With r2SCAN with HSE06 band edges, we obtain for the Cr interstitial in ferroelectric LiNbO$_{3}$ (remark: a lower state may be missing; less sure for a partly filled d or f shell; an unsure finite-size correction; a charge may not be stable; the host's gap is unsure; the guest may have taken a host atom's site) a (5+/6+) CTL above the VBM of 1.29 eV, a (5+/6+) CTL below the CBM of 3.74 eV, a (4+/5+) CTL above the VBM of 1.43 eV and a (4+/5+) CTL below the CBM of 3.60 eV.

With r2SCAN ΔSCF, we obtain for a P atom occupying a S lattice site in 2H-MoS$_{2}$ in P6$_{3}$/mmc (2H polytype, at the measured lattice, charge -1, atom: Mo with 5 S at 2.39 to 2.41 Å and 1 P at 2.44 Å, 2.4 Å from the defect) (remark: such values missed their lab check, which had only other elements) a Mo 3d binding energy shift with respect to the pristine bulk of -0.71 eV, a Mo 3d initial-state CLS vs. defect-free bulk of -0.72 eV and a final-state contribution to the Mo 3d core-level shift relative to the perfect crystal of 0.01 eV.

Calculations on the reaction O-H* + BCl3 → O-BCl2* + HCl (first ligand exchange) on (0001)-oriented α-Al$_{2}$O$_{3}$ with a hydroxylated surface, 15.3 bridge-bonded OH per nm² (surface supercell of 1.37 nm²) with RPBE//r2SCAN+rVV10 (remark: r2SCAN+rVV10 missed its lab check on barriers) yield a forward reaction barrier from the adsorbed state of 0.38 eV and a transition-state energy relative to the separated reactants of 0.06 eV.

Calculations on the reaction [C5H7O2]* + HfCl4 → Cl* + [C5H7O2]HfCl3 at a full inhibitor layer of acetylacetone (enol) (bound by Hacac + NH2* → C5H7O2* + NH3; 3.4 per nm²), less one molecule per cell, on a-Si$_{3}$N$_{4}$ with 4.3 NH$_{2}$/nm² and 4.3 NH/nm² (1.16 nm² periodic slab, gas held at 10 Pa) with transition-state theory on rev-vdW-DF2//r2SCAN+rVV10 (remark: not checked against measurements; an unconfirmed saddle; its edge-sharing tetrahedra may be unusually reactive; one patch of a glass that a learned potential made; the separated products may be too high; the slab has a lower form; with estimated vibrations) yield a common logarithm of the net per-site reaction rate in s⁻¹ at 150 °C, competition from other reactions ignored of -11.0, a common logarithm of the net per-site reaction rate in s⁻¹ at 250 °C, competition from other reactions ignored of -8.1 and a common logarithm of the net per-site reaction rate in s⁻¹ at 350 °C, competition from other reactions ignored of -7.1.

Calculations on a C vacancy in 4H-CSi (4H polytype, charge +1, spin 1/2, on the quasi-cubic site of C, about Cs symmetry, nucleus: C with 4 Si at 1.86 to 1.89 Å, 4.87 Å from the atom with the most spin, mean of 4 alike) with r2SCAN on HSE06 geometries yield a Voronoi spin population of the atom of 0.027 electrons.

With optB86b-vdW, we obtain for a 3-layer stack of InSe in AbbA BccB AbbA stacking (site order: bottom to top, uppercase = anion) (remark: not checked against measurements) a separation of the closest atomic planes of layers 1 and 2 (numbered bottom to top) of 3.012 Å and a separation of the closest atomic planes of layers 2 and 3 (numbered bottom to top) of 3.012 Å.

With r2SCAN + Boltzmann transport with a constant mean free path, we obtain for LiRuIn2 in Fm-3m (r2SCAN structure) (remark: not checked against measurements) a Δρ$_{⊥}$/ρ$_{0}$ (orbital, averaged over three axes, Bλ = 100 T·nm) of 0.39 %, a Δρ$_{⊥}$/ρ$_{0}$ (orbital, averaged over three axes, Bλ = 1000 T·nm) of 16 %, a longitudinal Lorentz-force magnetoresistance Δρ/ρ$_{0}$ (three-axis mean, B × mean free path = 100 T nm) of 0.22 % and a longitudinal Lorentz-force magnetoresistance Δρ/ρ$_{0}$ (three-axis mean, B × mean free path = 1000 T nm) of 7.8 %.

Calculations on D019 Ir$_{3}$W (r2SCAN-optimized geometry) with PBEsol yield a ⟨v$_{F}$⟩ of 5.28 ×10⁵ m/s.

With transition-state theory on r2SCAN+rVV10 (no better than guessing on published processes), we obtain for the initial uptake of MoCl5 after the inhibitor benzenethiol (100 Pa; a layer with a one-molecule gap in each cell wherever it stays) on bare Mo(110) vs. amorphous Si$_{3}$N$_{4}$, NH$_{2}$ and NH densities 4.3 and 4.3 nm⁻² (precursor gas at 10 Pa) (remark: this method missed its lab check on sticking probabilities; first steps on ideal surfaces, not a film's selectivity; one patch of a glass that a learned potential made; the slab has a lower form; this approach missed its lab check on selectivity; uptake on Mo(110) may be too high; uptake on Si3N4 may be too high) a log10[uptake rate on Mo(110) / uptake rate on Si$_{3}$N$_{4}$] at 250 °C of 0.0, a log10[uptake rate on Mo(110) / uptake rate on Si$_{3}$N$_{4}$] at 400 °C of 0.1 and a log10[uptake rate on Mo(110) / uptake rate on Si$_{3}$N$_{4}$] at 550 °C of 1.4.

Calculations on the H interstitial in MgO (q = +1, n$_{def}$ = 1 × 10²⁰ cm⁻³, no scattering by free carriers) with r2SCAN + T-matrix and Boltzmann transport (remark: this method missed its lab check on dopants that give free carriers; the defect's scattering is probably a little low) yield a phonon thermal conductivity k$_{ph}$ at room temperature for a Casimir length of 20 nm of 17.1 W/mK, a phonon thermal conductivity k$_{ph}$ at room temperature for a Casimir length of 100 nm of 26.3 W/mK and a phonon thermal conductivity k$_{ph}$ at room temperature for a Casimir length of 1000 nm of 34.8 W/mK.

Calculations on the gas-phase dissociative ionization e⁻ + SnMe(NMe2) → SnMe⁺ + NMe2 + 2 e⁻ with r2SCAN-D4//ωB97X-D3(BJ) (remark: not checked against measurements) yield a thermodynamic threshold energy at 0 K of 9.44 eV.

With DD-PBE0 on HSE06 geometries, we obtain for the F interstitial in monoclinic GaInO$_{4}$Zn in P2/m (Ga and Zn ordered in rows, charge 0, spin 1/2, about Cs symmetry, nucleus: In with 6 O at 2.16 to 2.25 Å, 5.15 Å from the atom with the most spin) a C$_{Q}$(¹¹⁵In) of 207 MHz and a Voronoi spin population of the atom of -0.001 electrons.

With PBEsol, we obtain for Y-substituted CaTiO$_{3}$ perovskite (2 Y replacing Ca, 1 Ca vacancy, 8-f.u. cell) (most stable configuration found, stress-free, Pm symmetry, pseudocubic setting (a ≤ b ≤ c)) (remark: not checked against measurements; the perovskite cell's tilts and polarity may come from its cation order; the cell is polar, so this may be a frozen ferroelectric's response; includes local shifts around the defects) an ionic dipole moment per unit volume from formal charges of 20.1 μC cm⁻².

Calculations on Co on Zr's site in monoclinic ZrO2 in P21/c (net spin 4 μB at charge -1 and 3 μB at charge -2) with HSE06 (remark: the host also self-traps holes; from an extrapolated curve; such barriers missed their lab check, and real ones can be far lower) yield a classical h⁺ capture barrier (CCD curve crossing, q$_{initial}$ = -2) of 0.36 eV.

Calculations on the W interstitial in AlN (neutral defects, 1 × 10²⁰ cm⁻³, directionally averaged) with PBEsol (partly with r2SCAN force constants) + T-matrix and Boltzmann transport (remark: the same calculation in r2SCAN missed its lab check; from a small supercell, whose images affect the defect strongly) yield a suppression of the phonon thermal conductivity at room temperature of 76 % and an increase in thermal resistivity at room temperature of 10 m K/kW.

With r²SCAN, we obtain for a Ga atom (bonded to 4 O; 2.97 Å from the defect) at an O vacancy (charge +2; the missing O was bonded to 1 In and 3 Zn; nearest metals In at 1.6 Å, Zn at 2.5 Å, Zn at 2.5 Å, Zn at 2.7 Å and Ga at 3.0 Å) in amorphous In-Ga-Zn-O (In:Ga:Zn = 1:1:4) (remark: such values missed their lab check; a learned potential made the glass) a ⁷¹Ga QCC (C_Q) of 9.3 MHz and an asymmetry η$_{Q}$ of the quadrupole coupling tensor of 0.81.